DFT results

* Ba$_4$Li$_3$AgCu$_4$As$_8$ (I$\bar{4}$2m, no. 121): r2SCAN+SOC (remark: doubtful: it includes the strain energy of another functional's geometry) E$_{mix}$ (ref. BaAgCuAs$_2$ and BaLiCuAs$_2$, both P4/nmm) -6.337 meV per atom